Simulation summary

PBEsol+SOC run on Sc₄CdZnO₈ (No. 216), neutral Sc-site vacancy, cell size N_atoms = 28 finished: total spin magnetic moment of the cell = 2.998 μB, highest spin magnetic moment among all atomic sites = 0.430 μB, magnitude of the largest atomic orbital magnetic moment = 0.004 μB
GGA-PBEsol run on FeIr₃ (No. 123), Sb at the Ir position (site 2 of 2), substitution level 1/24 (remark: doubtful) finished: total spin magnetic moment of the cell = 0.562 μB